First-principles data

r²SCAN shifted to the HSE06 gap predicts that Pb2NbO2(SeO3)2Cl (space group P21) has an index of refraction at 13° to the a-axis for a wavelength of 589 nm of 2.02, an index of refraction at 589 nm for light polarized 35° from the c-axis of 2.15 and a b-axis refractive index at 589 nm of 2.16.